DFT results

According to r²SCAN+D3(BJ), a nanosheet of SrSbSe2F (P4/nmm, #129) (1L) has a valence band maximum below the vacuum level of 4.89 eV.
According to optB88-vdW, a (11-20)-oriented Pb2SSe surface (P3m1, #156) (6.3 Å thin film) has a valence band maximum below the vacuum level of 4.74 eV.
According to r²SCAN+D3(BJ), a sheet of Ge2CO2 (I-4m2) (2 layers) has a valence band maximum below the vacuum level of 7.76 eV.
According to PBEsol, a (11-20)-oriented wurtzite AlP surface (3.9 Å thin film) has a valence band maximum below the vacuum level of 6.01 eV.
According to PBE, a (001)-oriented wolframite-type ScTaO4 surface (P2/c, #13) (7.7 Å thin film) has a valence band maximum below the vacuum level of 6.49 eV.
According to PBEsol, the (11-20) surface of GeSiCSn (R3m) (7.4 Å film) has a valence band maximum below the vacuum level of 4.56 eV.
At the PW91 level, a nanosheet of Ge2S3Se (remark: doubtful) shows a valence band maximum below the vacuum level of 5.82 eV.
According to PBEsol, bromine substituting for iodine in a sheet of ZnI2 (1 of 24 replaced) has a valence band maximum below the vacuum level of 5.96 eV.
At the PBE+D3(BJ) level, a (001)-oriented AlPO4 surface (P21, #4) (4.5 Å thin film) shows a valence band maximum below the vacuum level of 8.46 eV.
According to PBE0@PBE, a nanosheet of r-BN (R3m, #160) (5-layer-thick film) (remark: doubtful) has a valence band maximum below the vacuum level of 6.51 eV.
According to PBEsol, a (001)-oriented HfSnO4 surface (P21/c, #14) (5.3 Å thin film) has a valence band maximum below the vacuum level of 6.90 eV.
According to optB86b-vdW, a sheet of beta-GaS (P63/mmc) (3 layers) has a valence band maximum below the vacuum level of 5.98 eV. In experiments on GaS (P63/mmc), the ionisation energy is 6.5 eV.
According to PBEsol, cobalt substituting for chromium in a sheet of Cr2F3Cl3 (12.5% Co doping) (remark: doubtful) has a valence band maximum below the vacuum level of 6.14 eV.
According to HSE06@PBE, a sheet of BiSb3Te6 has a valence band maximum below the vacuum level of 5.12 eV.
According to PW91, the (11-20) surface of MgZnO2 (R-3m) (7.5 Å film) has a valence band maximum below the vacuum level of 4.38 eV.
At the LDA level, the (010) surface of SiO2 (Pna21) (10.7 Å film) shows a valence band maximum below the vacuum level of 8.41 eV. Measurements on SiO2 (amorphous) find an ionisation energy of 9.4 eV.
According to HSEsol, a (110)-oriented rocksalt SrTe surface (11.7 Å thin film) has a valence band maximum below the vacuum level of 4.56 eV.
According to PBE0@PBE, the (110) surface of rutile ZnF2 (P42/mnm) (10.2 Å film) has a valence band maximum below the vacuum level of 10.51 eV.
According to HSE06, a nanosheet of Hf3S3Te2Se has a valence band maximum below the vacuum level of 5.44 eV.
At the PBE level, a nanosheet of Ga2SeS (remark: doubtful) shows a valence band maximum below the vacuum level of 5.91 eV.
At the HSEsol level, a (11-20)-oriented O3-type NaCrS2 surface (8.8 Å thin film) shows a valence band maximum below the vacuum level of 5.07 eV.
According to HSEsol, a (001)-oriented MgO surface (Pm-3n, #223) (9.4 Å thin film) has a valence band maximum below the vacuum level of 5.19 eV. Measurements on MgO (Fm-3m) find an ionisation energy of 6.7 eV (MIES).
According to PBEsol, a (001) slab of galena (PbS) (9.0 Å thin film) has a valence band maximum below the vacuum level of 4.58 eV. As measured, PbS (Fm-3m) has an ionisation energy of 5 eV (photoemission threshold).
At the HSE06 level, a (11-20)-oriented InGaP2 surface (P3m1, #156) (6.0 Å thin film) shows a valence band maximum below the vacuum level of 5.95 eV.
According to PBEsol, a (110)-oriented ScInN2 surface (P4/mmm, #123) (11.4 Å thin film) has a valence band maximum below the vacuum level of 3.85 eV.
At the LDA level, a (110)-oriented zincblende BP surface (F-43m, #216) (12.8 Å thin film) shows a valence band maximum below the vacuum level of 5.66 eV.
At the LDA level, a (100)-oriented Ga4AlSb5 surface (Imm2, #44) (4.4 Å thin film) shows a valence band maximum below the vacuum level of 5.04 eV.
According to PBEsol, a (100)-oriented HfPtGe2 surface (Pmn21, #31) (3.8 Å thin film) has a valence band maximum below the vacuum level of 4.22 eV.
According to LDA, a (001)-oriented Sc2GaN3 surface (I4/mmm, #139) (13.2 Å thin film) has a valence band maximum below the vacuum level of 3.87 eV.
According to r2SCAN, a (11-20)-oriented Cd2ZnS2Se surface (P3m1, #156) (8.3 Å thin film) has a valence band maximum below the vacuum level of 6.21 eV.
At the PBE level, a (10-10)-oriented hexagonal InN surface (12.3 Å thin film) shows a valence band maximum below the vacuum level of 4.99 eV.
According to PBEsol, a (11-20)-oriented Mg2Zn3S5 surface (R3m, #160) (3.9 Å thin film) has a valence band maximum below the vacuum level of 6.37 eV.